Simulation summary

| formula | space group | method | result |
|---|---|---|---|
| LiTiRhGe | F-43m, #216 | TASK | electron band mass 0.71 m₀ |
| Ta5WV4 | P4/mmm, #123 | r2SCAN+rVV10 | E_f 0.01 eV atom⁻¹ |